First-principles data

rev-vdW-DF2//r2SCAN+rVV10 run on TiN(111)-Ti termination, bare, etch step HF(g) → F (on 3 Ti) + H (on 3 Ti) (HF breaking its H-F bond), cell area 0.93 nm² (remark: not checked against measurements; its electronic state is in doubt; r2SCAN+rVV10's magnetism here may be an artefact) finished: forward activation barrier starting from the adsorbed reactant = 0.00 eV, energy of the transition state relative to the isolated reactants = -0.47 eV, reverse reaction barrier = 3.15 eV
rev-vdW-DF2//r2SCAN+rVV10 run on Ta(110) with 7.3 F per nm² on its terrace, etch step *TaOF + *F → TaOF2(g) (the Ta is an adatom, and takes F from the terrace), 1.23 nm² cell (remark: not checked against measurements; a higher saddle may lie on the way; its electronic state is in doubt) finished: barrier height = 0.83 eV, reverse activation energy from the adsorbed products = 0.61 eV
RPBE//r2SCAN+rVV10 run on hydrogen-terminated germanium (111) with one Ge-H bond per top-layer atom, etch step (*Ge)SiHCl2 + H2O(g) → *GeH + SiHCl2(OH)(g) (H2O breaking the last Si-Ge back bond), in-plane cell area of 1.25 nm² (remark: r2SCAN+rVV10 missed its lab check on barriers) finished: E(TS) − E(adsorbed reactants) = 1.23 eV, E(TS) − E(separated reactants) = 1.29 eV, reverse activation energy relative to the adsorbed products = 1.92 eV, effective barrier (largest energy rise from an earlier to a later state along the pathway, including desorption) = 1.29 eV
RPBE//r2SCAN+rVV10 run on amorphous SiO2 with 4.1 × 10¹⁴ F atoms/cm², etch step (*O)SiF3 + HF(g) + HF(g) → *OH + HF(g) + SiF4(g) (HF breaking the last Si-O back bond, with a second HF as the proton's relay; once the site has reacted with 2 HF), Si site, reactant r(Si-F) = 1.56, 1.57, 1.57 Å and r(Si-O) = 1.60 Å, rupture of the 1.60 Å bond, A_cell = 1.45 nm² (remark: r2SCAN+rVV10 missed its lab check on barriers; one patch of a glass that a learned potential made; one site of one small amorphous model; the surface is metastable, as it has a lower form) finished: E(TS) − E(adsorbed reactants) = 2.04 eV, E(TS) − E(separated reactants) = 1.41 eV, reverse activation energy relative to the adsorbed products = 1.28 eV
rev-vdW-DF2//r2SCAN+rVV10 run on hydroxylated m-HfO2(-111) with 2.3 terminal and 2.3 bridging OH per nm², reaction O-H* + SiI4 → O-SiI3* + HI (first ligand exchange), simulation cell of area 1.31 nm² (remark: r2SCAN+rVV10 missed its lab check on barriers; a higher saddle may lie on the way; the reference surface relaxed to a lower form; the saddle may be that of another motion; the surface rearranged as it relaxed) finished: E_a, measured from an intermediate = 0.60 eV, ΔE‡ relative to separated reactants = -1.01 eV, reverse activation barrier from an intermediate = 1.05 eV, effective barrier with desorption included (largest climb from any state to a later one along the reaction path) = 1.01 eV
ωB97M-V//r2SCAN+rVV10 run on otherwise clean AlAs(110), reaction Ga(CH3)2* → GaCH3* + CH3* (decomposition of an adsorbed fragment; the group's CH3 moves to a surface Al atom that is three or more bonds from its site, and its Ga atom bonds to a surface As atom that is two bonds from its site) at two bonded surface atoms (Al-CH3 and As-Ga(CH3)2), 1.36 nm² cell (remark: r2SCAN+rVV10 missed its lab check on barriers) finished: forward activation energy = 0.90 eV, E_a,rev = 0.22 eV
r2SCAN+rVV10 run on Si0.5Ge0.5(100)(2×1) with two Cl per dimer (one on each atom), etch step (*Si)SiCl3 + *Ge-Cl → *Si-*Ge + SiCl4(g), where the two that stay were already bonded before the step (SiCl4 leaving, with a neighbour's Cl; once the site has reacted with 2 Cl2), reactant geometry at the Si center: r(Si-Cl) = 2.05, 2.05, 2.06 Å, r(Si-Si) = 2.46 Å, the 2.46 Å bond dissociates, in-plane cell area 1.22 nm² (remark: this method missed its lab check on barriers; includes the strain of a crowded layer; one random arrangement of the alloy) finished: reaction barrier height = 0.66 eV
HSE06-D3(BJ)//r2SCAN+rVV10 with a ωB97M-V cluster correction run on hydrogen-passivated Si(100)-2×1 surface with one hydrogen atom on each dimer atom, etch step (*Si)2(*SiH)Si• + C2F6(g) → (*Si)2(*SiH)SiF + CF3(CF2)(g) (the dangling bond taking F from C2F6), in-plane cell area of 1.18 nm² (remark: r2SCAN+rVV10 missed its lab check on barriers; semilocal DFT tends to lower or remove radicals' barriers) finished: E(TS) − E(adsorbed reactants) = 1.48 eV, E(TS) − E(separated reactants) = 1.28 eV, reverse activation energy relative to the adsorbed products = 1.92 eV, effective barrier (largest energy rise from an earlier to a later state along the pathway, including desorption) = 1.48 eV